Computed values

Q: What does r2SCAN+rVV10 give for Rb2LiSbCl6 in P-3m1?
A: The quadrupolar coupling at the ¹²¹Sb nucleus is 0.91 mm/s.

Q: What does r2SCAN give for SmSiBO5 in P31?
A: The max. k_t² is 0.3 %, the maximum longitudinal piezoelectric coefficient d_33 is 1.5 pC/N, the piezoelectric coefficient e_33 along the direction of its maximum is 0.28 C/m², the maximum effective transverse piezoelectric coefficient e31,f is 0.37 C/m², the maximum longitudinal piezoelectric voltage coefficient is 18.1 mV m/N and the max. harvester FoM e31,f²/ε is 1.6 GPa.

Q: What does r2SCAN give for tetragonal Ge2 Ta1 Ti2 in P4/mbm?
A: The ρ_calc is 8.76 g/cm^3, the E_hull (compound itself excluded from the hull) is -2 meV atom⁻¹, the crystal binding energy relative to isolated atoms is 5.64 eV/atom and the N(E_F) is 0.44 per eV per atom.

Task: estimate the r2SCAN result for Ti4N3 in Pm-3m.
Answer: volume per atom 10.7 Å³/atom

Task: estimate the HSE06 result for tetragonal C2 Cs1 Lu1 O6 in P-4m2 (remark: without LO-TO splitting).
Answer: top zone-centre optical mode 1588 1/cm

Task: estimate the r2SCAN result for trigonal Mg3 Ni1 Pt2 Sn3 in P3m1.
Answer: formation enthalpy -0.53 eV/atom

Task: estimate the r2SCAN result for orthorhombic nickel monosilicide in Pmmn.
Answer: intrinsic resistivity at 300 K 9.6 μΩ-cm
In the lab, NiSi (Pnma) shows a resistivity of 20.2 μΩ cm (293 K).

Task: estimate the r2SCAN+rVV10 result for orthorhombic Ge1 Mg1 O4 Pb1 in Pnma.
Answer: pressure coefficient of the mean refractive index 8.84 10⁻³ per GPa, maximum stress-optic constant C 20.95 per TPa, largest longitudinal-mode acousto-optic figure of merit 13.8 10⁻¹⁵ s³/kg and largest Brillouin scattering figure of merit n⁷p²/ρv 352.8 10⁻⁹ m² s/kg

Q: What does r2SCAN give for tetragonal Ba1 P4 Pd2 in I4/mmm?
A: The maximum zone-center phonon frequency without the nonanalytic correction is 480 1/cm, the minimum optical vibrational frequency is 75 1/cm and the ν(Ba) for oscillation in unison with its own images is 82 1/cm.

Task: estimate the Boltzmann equation in r2SCAN+rVV10 result for tellurobismuthite (dibismuth tritelluride) (temperature: 300).
Answer: average lattice thermal conductivity at room temperature (r2SCAN+rVV10) 1.73 W m⁻¹ K⁻¹
As measured, it has a thermal conductivity of 1.6 W/(m K) (lattice part, approximate).

Task: estimate the perturbation theory for the dielectric response (r2SCAN) result for cubic Mg1 S1 Se1 in P213.
Answer: ε_∞ (polaron model input) 5.83

Q: What does r2SCAN+rVV10 give for trigonal Ca1 Mg2 Sb2 in P-3m1?
A: The maximum eigenvalue of the hole effective-mass tensor is 0.75 m_e, the separation ΔE between the top valence band and the next lower band at the hole band edge is 0.16 eV, the smallest vertical gap to the next band up among states near the conduction band edge is 1.10 eV, the minimum splitting between the top two valence bands near the VBM is 0.09 eV, the energy of the lowest opposite-spin conduction state above the conduction band minimum is 0.00 eV and the magnitude of the exchange splitting of the valence band edge is 0.00 eV.

Task: estimate the r2SCAN+rVV10 result for orthorhombic Ge5 La2 Si1 in Amm2.
Answer: volume per atom 21.4 Å³/atom

Q: What does r2SCAN give for fergusonite yttrium orthoniobate in C2/c?
A: The maximum zone-center phonon frequency without the nonanalytic correction is 811 1/cm, the wavenumber of the most intense Raman band in the 120–400 cm⁻¹ region is 325 1/cm, the Raman efficiency of the most intense line between 120 and 400 cm⁻¹ is 264.3 10⁻⁹ per cm and steradian, the combined scattering efficiency of all Raman peaks from 120 to 400 cm⁻¹ (longitudinal optical phonons omitted) is 749.5 10⁻⁹ per cm and steradian and the Raman area ratio A_peak/A_total (strongest peak within 120–400 cm⁻¹ over full spectrum) is 21 %.
In the lab, YNbO4 (C2/c) shows a highest zone-centre phonon of 815 cm⁻¹ (M fergusonite (monoclinic), powder, Raman-active modes only, Raman spectroscopy).

Q: What does G0W0 from r2SCAN give for Mg2Ga2O5 in P21?
A: The calculated direct–fundamental quasiparticle gap difference (G₀W₀, electron–hole interaction neglected) is 0.13 eV.

Q: What does phonons alone in r2SCAN, at 300 K give for trigonal In2 Li1 in P-3m1?
A: The mean free path of conduction electrons at room temperature with the r2SCAN meta-GGA is 8.6 nm.